1. ZnTa2O6 (zinc tantalate) in No. 5, +2.4% equibiaxial strain in (001): r2SCAN hole effective mass (harmonic mean over directions) 1.940 m₀, mean in-plane normal stress in the tension-positive convention 6.234 GPa
2. β-niobium subcarbide in No. 162: HSE06 D(E) averaged from about 0.2 eV below to about 0.2 eV above EF 0.295 states/eV per atom